Task: estimate the SevenNet-0 (machine-learned potential) result for ScAlN2 (Imma).
Answer: formation enthalpy -1.50 eV per atom

Task: estimate the PBE+D4 result for tetragonal As1 In5 P4 (I-4m2) (-0.75% biaxial strain in the (001) plane).
Answer: direction-averaged hole mass mh (harmonic mean) 0.076 m₀, E_strained − E_unstrained 0.757 meV atom⁻¹ and mean biaxial stress (tension positive) -0.628 GPa

Task: estimate the HSE06 result for tetragonal Ba2 Fe1 Nb1 O6 (P4/mmm).
Answer: maximum local spin moment 4.235 μ_B

Q: What does PBEsol give for rhombohedral Ge3 Si12 Sn1 (R3m) (-0.75% biaxial strain in the (0001) plane)?
A: The E_strained − E_unstrained is 1.499 meV atom⁻¹ and the mean biaxial stress (tension positive) is -1.491 GPa.

Q: What does HSE06 give for TaTi2NbO8 (Pmmm)?
A: The theoretical Eg is 0.00 eV.

Q: What does PBEsol give for hcp Rh (P63/mmc) (at 1.5 GPa)?
A: The N(E) within ~0.2 eV of EF is 1.603 states/eV per atom and the average band velocity magnitude at EF is 3.929 10⁵ m/s.

Q: What does r2SCAN give for tetragonal Cu2 Rb2 Se1 Te1 (P4mm)?
A: The formation enthalpy is -0.64 eV per atom.

Q: What does PBEsol give for fluorite-type Al2Pt (Fm-3m)?
A: The bulk modulus is 138 GPa.